We ran r2SCAN+rVV10 on the band of the Al-O stretch of OH bonded to Al (mixed with the motion of the slab's own bonds; the lower in wavenumber of 2 such; 8 modes per cell) on AlN(0001) with a full mixed monolayer on the first-layer Al atoms (75% OH, 25% H2O) (1.0 nm² cell) (remark: the slab has an unscreened polarization field; noisy force constants) and found that its Cartesian force constant between the bond's two atoms (along the bond) is 16.3 eV/Å².
We ran r2SCAN+rVV10 on the band of the Zn-O stretch of O bonded to Ga, In and Zn (mixed with the In-O stretch of O bonded to Ga, In and Zn; skeletal bend at Ga bonded to five O; one mode per cell) at the reacting site after the step O-H* + ZnEt2 → O-ZnEt* + C2H6 on a-InGaZnO4 with 6.9 surface OH sites per nm² (1.2 nm² cell) (remark: one small patch, and a learned potential made the glass; noisy force constants; the product may have lower forms) and found that its Cartesian force constant between the bond's two atoms (along the bond) is 11.4 eV/Å² and its share of the named motion in the band is 41 %.